Calculations on In3B2As5 in Imm2 with HSE06 yield an average volume per atom of 21.5 Å³/atom. Calculations on Ga2AsSb in P3m1 (at 4 GPa) with GAM yield a theoretical electronic band gap of 0.00 eV. Experiment gives GaAs0.5Sb0.5 (alloy, F-43m) at ambient pressure a band gap of 0.81 eV. With PET-OMAD-S (machine-learned potential), we obtain for cubic La₄SeO₃ in Pm-3m a bulk modulus B_0 of 118 GPa. Calculations on cubic MgZrPdAl in F-43m with OFR2 yield a DOS within ~0.2 eV of E_F of 0.438 states/eV per atom and an average band velocity magnitude at E_F of 5.051 10⁵ m/s. Calculations on LiNbO3-type ZnTiO₃ ((0001) plane strained biaxially by -3%) with PBEsol yield an average volume per atom of 9.9 Å³/atom. With r2SCAN+SOC, we obtain for trigonal In₃NSb₂ in P3m1 a formation enthalpy of 0.16 eV per atom. With r2SCAN, we obtain for orthorhombic ordered BaSe₀.₂₅Te₀.₇₅ in Pmmm ((001) plane strained biaxially by -1.6%) a total (electronic + ionic) dielectric constant of 12.1. Calculations on InGaAl3N5 in R3m (-1.5% biaxial strain in the (0001) plane) with r2SCAN yield an a-axis length of 3.142 Å, a lattice parameter c of 39.72 Å, a volumetric mass density of 4.923 g/cm3, a mean nearest-neighbor separation of 1.905 Å, a minimum first-shell coordination distance d_min of Ga of 1.943 Å and a maximum first-shell bond length around gallium of 1.951 Å.